Calculations on CCCHCO* dissociation into CHCC* and CO* on Ir(100) with rev-vdW-DF2 (remark: this method missed its lab check) yield a barrier height from the adsorbed reactant to the transition state of 0.83 eV.
Calculations on dissociative electron capture by gaseous Mn(NH2)(CO)3 to form the Mn(CO)3⁻ anion and neutral NH2 with CCSD(T)//ωB97X-D3(BJ) (remark: not checked against measurements; some of this molecule's thresholds have a large triples correction; a ground state's spin is unsure) yield a thermochemical threshold at 0 K of 2.51 eV.
Calculations on gaseous Ir(Me-amd)(CO)2 (name: dicarbonyl(N,N'-dimethylacetamidinato)iridium) with binary-encounter-Bethe (BEB) theory on G0W0 levels//ωB97X-D3(BJ) (remark: not checked against measurements) yield a maximum total electron ionization cross section σ_max of 28.9 Å² and an energy of the electron-impact ionisation cross-section maximum of 78 eV.
With r2SCAN+rVV10, we obtain for the reaction O-Zr(NMe2)3* + H2O → O-Zr(NMe2)2(OH)* + HNMe2 (co-reactant's ligand exchange; following O-H* + Zr(NMe2)4 → O-Zr(NMe2)3* + HNMe2; the grafted Zr is bonded to two O and one OH of the surface) on hydroxylated monoclinic HfO2(001) surface bearing 7.6 bridging OH per nm² (simulation box cross-sectional area: 1.06 nm2) a zero-point energy correction to the activation barrier from the adsorbed state of -0.07 eV, a vibrational zero-point contribution to the saddle-point energy relative to the reactants at infinite separation of 0.05 eV, a ΔE_ZPE for reactant adsorption before reaction of 0.12 eV and a reaction zero-point energy change ΔZPE (infinitely separated reactants to infinitely separated products) of 0.07 eV.
Calculations on a Zn atom (bonded to 4 O; 3.18 Å from the defect) at interstitial H (charge +1; as a hydroxyl; nearest metals Zn at 2.4 Å, Zn at 2.4 Å, Zn at 2.7 Å, In at 2.8 Å and Ga at 2.9 Å) in low-density a-InGaZnO4 (ρ = 5.24 g/cm³) with DFT-r2SCAN (remark: not checked against measurements; a learned potential made the glass; includes a lasting rearrangement of the glass; without the cell's charged background, about 0.2 eV higher per unit of positive charge; with the core hole its sign may differ) yield an initial-state zinc 1s core-electron binding energy minus its mean value in the film without defects of -0.17 eV and a Zn 1s BE shift (initial state only, same atom, defective minus pristine) of 0.28 eV.
With DFT-HSE06, we obtain for the Ni_Zr defect in m-ZrO2 (charge -1, spin 1/2, about C1 symmetry, nucleus: O with 1 Ni at 1.87 Å and 2 Zr at 2.06 to 2.14 Å, 1.87 Å from the atom with the most spin) a ¹⁷O hyperfine coupling (Axx + Ayy + Azz)/3 of -3.12 MHz, a uniaxial hyperfine constant b of the oxygen-17 nucleus (A∥ = a + 2b) of 6.37 MHz, a CQ(¹⁷O) of -5.90 MHz, an EFG asymmetry (Vxx − Vyy)/Vzz of 0.19, a net unpaired spin inside the atomic Voronoi polyhedron of -0.046 electrons and a site-projected net spin of p character (PAW sphere) of -0.041 electrons.
Calculations on the reaction AsH3(g) + Cl* → AsH2* + HCl(g) (exchange with a surface group; the molecule's H atom bonds to the surface group's Cl atom, and the rest of the molecule stays on the surface) at a surface In atom on otherwise clean InAs(110) surface (with an H-terminated As neighbour, 1.57 nm² supercell) with RPBE//r2SCAN+rVV10 (remark: not checked against measurements; no saddle was found) yield an activation energy from the adsorbed state of 0.88 eV.
With rev-vdW-DF2//r2SCAN+rVV10, we obtain for the reaction Sn-O-H* + SiMe3(NMe2) → Sn-O-SiMe3* + HNMe2 (next cycle's ligand exchange; following O-H* + SnCl4 → O-SnCl3* + HCl and then O-SnCl3* + H2O → O-SnCl2(OH)* + HCl and then O-SnCl2(OH)* + H2O → O-SnCl(OH)2* + HCl and then O-SnCl(OH)2* + H2O → O-Sn(OH)3* + HCl; the grafted Sn is bonded to one O and one OH of the surface) on α-cristobalite SiO2(101) with 4.9 single silanols per nm² (1.63 nm² cell) (remark: not checked against measurements; the reference surface relaxed to a lower form; the starting fragment isn't quite the equation's) a net energy change from isolated reactants to isolated products of -0.79 eV, a reaction energy from isolated reactants to adsorbed products (before desorption) of -1.08 eV and a desorption energy E_des of the gaseous product of 0.29 eV.
With optB88-vdW//rev-vdW-DF2, we obtain for the reaction Co(CH2CHCH2)(CO)3(g) + 3/2 HCHO(g) → Co(s) + 3/2 C2H2(g) + 9/2 CO(g) + 5/2 H2(g) (remark: this method missed its lab check, putting depositions too far uphill) an electronic energy change of the reaction, ΔE of 6.36 eV, a Gibbs free energy of reaction at 200 °C and 1 bar partial pressure of each gas of 1.66 eV, a Gibbs free energy of reaction at 300 °C and 1 bar partial pressure of each gas of 0.84 eV and a Gibbs free energy of reaction at 400 °C and 1 bar partial pressure of each gas of 0.01 eV.
Calculations on a Ga atom (neighbours O at 1.84, 1.88, 1.95 and 1.97 Å; H at 1.80 Å; nearest metal Ga at 2.76 Å; 1.8 Å from the defect) at interstitial H (charge -1; as H on metal; nearest metals Ga at 1.8 Å, In at 2.0 Å, In at 2.1 Å, Ga at 3.0 Å and Ga at 3.6 Å) in amorphous indium gallium oxide with an atomic In:Ga ratio of 1:2 with HSE06 ΔSCF on r2SCAN geometries (remark: not checked against measurements; a learned potential made the glass; usually not the lowest form at this charge; without the cell's charged background, about 0.2 eV higher per unit of positive charge) yield a Ga 2p BE shift vs. mean Ga BE of the defect-free film of 0.05 eV.
With PBEsol ΔSCF on r2SCAN+rVV10 geometries, we obtain for a C atom (in C8H21HfO4; bonded to 2 H, O and C; C-O 1.41 Å, C-C 1.52 Å; one of 3 alike) of reacted Hf(OEt)4 (turned into C8H21HfO4 (with H from the slab, on Ru)) on H-covered Ru(0001) (θ = 1 ML, fcc sites) (surface coverage 0.63 nm⁻²) (remark: its lab check passed, but had no case like this; other products may be lower) a BE(C 1s) relative to the Fermi edge with single-line experimental calibration of 285.97 eV.
With harmonic transition-state theory on rev-vdW-DF2, we obtain for the reaction Rh(acac)(cod)* → Rh(acac)* + cod* on Rh(111) precovered with 5.7 NH per nm² (1.57 nm² cell, acac: acetylacetonate, cod: 1,5-cyclooctadiene) (remark: this method missed its lab check on clean surfaces' barriers; any barrier to entering the layer is left out; only an estimate, as no saddle converged; may be too fast, as any rise to the separated fragments isn't counted) a log10(reaction probability per collision from the gas) at 300 °C, site blocking by the layer ignored of -10.4.